Calculated properties

Calculations on HI/RuAl(110), clean surface (molecularly adsorbed at 1.00 per nm²) with rev-vdW-DF2 (remark: at best metastable, as a reacted form is lower in r2SCAN+rVV10) yield a shortest bond from adsorbate I to surface Ru of 2.75 Å.
With r2SCAN+rVV10, we obtain for HfI4 on the bare ruthenium (0001) surface (molecularly adsorbed at 0.99 per nm²) (remark: partly dissociated, with a bond stretched by over 18%) a shortest bond from adsorbate I to surface Ru of 2.74 Å, a shortest bond from adsorbate Hf to surface Ru of 2.43 Å and a largest change in Hf-I bond length on adsorption of 0.512 Å.
Calculations on CH3I* on mixed Ru/Si-terminated RuSi(110) (CsCl structure) with rev-vdW-DF2 yield a shortest bond from adsorbate I to surface Ru of 2.73 Å, a C-H bond length within the adsorbate of 1.09 Å and a C-I bond length within the adsorbate of 2.17 Å.